Calculated properties

According to HSE06 hybrid DFT, a manganese–gold defect pair (Mn_i–Au_Si) in diamond cubic Si [No. 227] (charge 0, spin 2, about Cs symmetry, nucleus: Mn with 9 Si at 2.50 to 2.77 Å and 1 Au at 2.54 Å, part of the defect and with the most spin) (remark: not checked against measurements; sensitive to the k-mesh) has a C_Q(⁵⁵Mn) of -31.2 MHz and an asymmetry parameter η of 0.41.

At the r2SCAN on HSE06 geometries level, a gallium–fluorine defect pair (Ga_Hf–F_O) in ZrHfO4 [No. 7] (polar orthorhombic phase, Hf and Zr in alternate (001) planes, charge -1, spin 1/2, on the O site with 2 Hf and 1 Zr at a mean 2.11 Å, about C1 symmetry, nucleus: O with 1 Ga at 2.00 Å and 2 Zr at 2.01 to 2.12 Å, 2.0 Å from the atom with the most spin) (remark: this charge is never the stable one; in a test radical the isotropic part was over 25% off the all-electron value) shows a ¹⁷O A_iso of -49.6 MHz and a uniaxial hyperfine constant b of the oxygen-17 nucleus (A∥ = a + 2b) of -5.79 MHz.

According to LAK ΔSCF on r2SCAN geometries, an O atom (of a hydroxyl; neighbours Ga at 1.92 Å (which has 5 O), Zn at 2.00 Å (4 O), In at 2.35 Å (6 O); H at 1.008 Å; 1.01 Å from the defect) at interstitial H (charge +1; as a hydroxyl; nearest metals Zn at 2.4 Å, Ga at 2.4 Å, Zn at 2.6 Å, In at 2.7 Å and Ga at 2.8 Å) in a-InGaZnO (In:Ga:Zn = 1:1:4) (remark: a learned potential made the glass; includes a lasting rearrangement of the glass; without the cell's charged background, about 0.2 eV higher per unit of positive charge) has an E_B(O 1s) − ⟨E_B(O 1s, defect-free film)⟩ of 2.27 eV.

According to ωB97M-V/C-PCM//B3LYP-D4, Ge–Si bond cleavage in GeH2F-SiH3 (a cluster model of SiGe) by HF2⁻ in aqueous solution (microsolvated by 3 extra waters, 1 mol/L etchant, associative route) (remark: this method missed its lab check; no saddle was found, so a constrained structure stands in for it) has a ΔG_TS1 referenced to the separate reactants (Ge–F bond making and H transfer, T = 25 °C) of 35.8 kJ/mol and a free energy of the second transition state (Ge–Si bond breaking) relative to the isolated reactants at 25 °C of 156.6 kJ/mol.

According to rev-vdW-DF2//r2SCAN+rVV10, the reaction Al(OiPr)* + 2 F* → Al vacancy + AlF2(OiPr)(g) at a top Al atom (originally bonded to 6 F) on α-AlF3(01-12) at the hexacoordinated surface site (cell area 1.92 nm²) (remark: not checked against measurements) has an E_des of the etch product of 5.30 eV.

According to LAK on r2SCAN geometries, a Ga atom (neighbours O at 1.88, 1.95, 1.99, 2.01 and 2.04 Å; nearest metal Ga at 2.96 Å; 1.82 Å from the defect) at an O vacancy (charge +1; the missing O was bonded to 3 Ga; nearest metals Ga at 1.8 Å, Ga at 1.9 Å, Ga at 2.2 Å, Zn at 2.8 Å and Ga at 3.5 Å) in a-InGaZnO (In:Ga:Zn = 1:2:1) (remark: a learned potential made the glass; this form is never the stable one in HSE06) has a s-projected atomic spin population (PAW sphere) of 0.003 electrons, a n_p↑ − n_p↓ within the atomic PAW sphere of 0.010 electrons and a d-projected spin population within the atomic PAW sphere of 0.011 electrons.

At the r2SCAN on HSE06 geometries level, a vacancy–nitrogen defect pair (V_Al–N_O) in theta-Al2O3 (charge +3, spin 1/2, on the Al site with 4 O at a mean 1.77 Å and the O site with 3 Al at a mean 1.83 Å, about Cs symmetry, nucleus: O with 3 Al at 1.78 to 1.86 Å, 3.75 Å from the atom with the most spin) (remark: in a test radical the isotropic part was over 25% off the all-electron value) shows a ¹⁷O A_iso of -7.33 MHz and a uniaxial hyperfine constant b of the oxygen-17 nucleus (A∥ = a + 2b) of -1.96 MHz.

According to r2SCAN ΔSCF on r2SCAN+rVV10 geometries, a Hf atom (bonded to 4 N, and to 2 O of the surface) of intact adsorbed Hf(NMe2)4 on hydroxyl-covered monoclinic ZrO2(-111) with a bridging OH density of 4.5 × 10¹⁴ cm⁻² (coverage 0.75 × 10¹⁴ cm⁻²) (remark: not checked against measurements; a bond of the surface opens; less sure for a transition metal in a compound) has a ΔBE(Hf 4f7/2) vs. Hf bound to 4 N in Hf(NMe2)4(g) of 0.26 eV, an initial-state Hf 4f7/2 CLS referenced to Hf bonded to 4 N in Hf(NMe2)4 vapor of 1.31 eV and a hafnium 4f7/2 core-level shift, final-state component, relative to Hf bonded to 4 N in gaseous TDMAH of -1.05 eV.

According to PBE0-D3(BJ)//ωB97X-D3(BJ), RuHCl(CO)3 + SiH4 → RuH2(CO)3 + SiH3Cl (gas-phase ligand exchange) (remark: not checked against measurements) has a 298 K reaction enthalpy of 3.8 kJ/mol.

At the ωB97M-V/SMD//B3LYP-D4 level, the Zr(OH)3-NHZr(OH)3 + HF/H3O⁺ reaction (aq, Zr–N cleavage, cluster model of oxidized Zr nitride surface) (3 additional explicit water molecules, 1 M preassociated etchant, incoming ligand binds to the metal first) (remark: this method missed its lab check; the metal has fewer neighbors than in many solids, so may react far more easily than its film; the metal may hold too few waters; ωB97M-V's barriers on metals are below measured ones; forms with a further bridge, which can be much lower, were left out) shows a gas-phase electronic contribution to the activation free energy at 25 °C of 87.1 kJ/mol, a ΔΔG‡_solv (continuum model, 25 °C) of -33.1 kJ/mol, a ZPE contribution to ΔG‡ at 25 °C of -2.7 kJ/mol, a thermal enthalpy contribution to the Gibbs free energy of activation at 25 °C of -0.4 kJ/mol and an entropy correction (-TΔS) to the Gibbs activation energy at 25 °C of 0.8 kJ/mol.

At the RPBE on r2SCAN geometries level, the recoil ejection of O from the surface of rearranged form of fluorinated β-Ga2O3(010), with terminal F and bridging F (O atom held by 3 O-Ga bonds to the surface, 1.75 Å below the outermost atom, recoil direction 50° from the outward normal with random open azimuth, 1.37 nm² cell, 0 K) (remark: not checked against measurements) shows an E_removal (neutral O to infinite separation, unrelaxed) of 7.02 eV.

At the r2SCAN on r2SCAN+rVV10 geometries level, the reaction Ge-Se + H2S → Ge-SH + H-Se of one molecule with one Ge-Se bond in GeSe2 in the amorphous state (at one 2.39 Å bond picked as typical, with the attacked Ge bonded to 4 Se, and the leaving Se to 1 Se and 1 Ge at an angle of 102° to the bond) (remark: the same calculation in r2SCAN+rVV10 missed its lab check on reaction energies; a learned potential made the glass; includes a lasting rearrangement of the glass) shows a ΔE_r with respect to the isolated gas molecule and the empty glass host (exothermic if < 0) of 0.81 eV.

At the r2SCAN+rVV10 level, a perovskite-type BaTiO3/CaTiO3 superlattice with (001) interfaces (period of 1 + 1 cation planes, relaxed to zero stress) (remark: not checked against measurements) shows an E − 0.5 E(perovskite BaTiO3) − 0.5 E(perovskite CaTiO3) of 165.8 meV per formula unit.

At the r2SCAN+rVV10 level, a 2-atom Rh cluster on Mo(110), with half a layer of O in threefold hollows (2×1) (lowest form found, including any reaction with the surface) (remark: this method missed its lab check; may include a change of the surface itself; it reacts with the surface, and a lower structure may well be missing) shows a binding energy per atom relative to isolated adatoms (positive = bound) of -0.02 eV and an E/atom above the bulk metal of 0.81 eV.

According to DFT (PBEsol), the band of the bend of CH bonded to two C (mixed with the bend of CH bonded to two C and Ru; one mode per cell) at the reacting site before the step C5H5* + H* → CpH (earlier: CpH dissociates at a bond to H) on pristine Ru(0001) (simulation cell of 1.0 nm²) (remark: such values missed their lab check in r2SCAN+rVV10) has a harmonic vibrational frequency of 868 1/cm.

According to r2SCAN+rVV10, a surface O atom (bonded to 2 H and 2 La; donating an H bond to F, donating an H bond to O; 0.1 Å above the adsorbate-free surface's top heavy atom) beside reacted HF (split into F (on La) and H (on O)) on hydroxylated hexagonal La2O3(0001), with 10.0 OH per nm² (coverage 0.83 per nm²) (remark: one of several forms of this termination; the surface is metastable, as it has a lower form; other products may be lower) has a r(O-H) of 1.00 Å, a min. O-La bond distance of 2.59 Å, a longest O–La bond of 2.82 Å, a d(H···O) of the donated H-bond of 1.65 Å and a d(H···F) of the donated H-bond of 1.57 Å.